{"compound": "BaAg2F8", "space_group": "I422", "system": "neutral O interstitial, 33-atom cell, from the pure elements", "method": "vdW-DF2", "remark": "doubtful: it includes the strain energy of another functional's geometry", "defect formation energy [eV]": 1.51}